DFT results

crystal, symmetry, method, pressure derivative of the band gap [meV/GPa], calculated change in band gap per unit volumetric strain [eV], calculated a_V (lowest direct gap) [eV], bulk modulus [GPa]
monoclinic C16H20N2, "P2_1/c, monoclinic", r²SCAN+rVV10, -90.6, 1.09, 1.06, 12.0